Q: What does r²SCAN+rVV10 give for the (100) surface of Ca5Ag (C2/m) (12.1 Å film) (remark: doubtful: it includes the strain energy of another functional's geometry)?
A: The γ_surf is 0.59 J/m^2.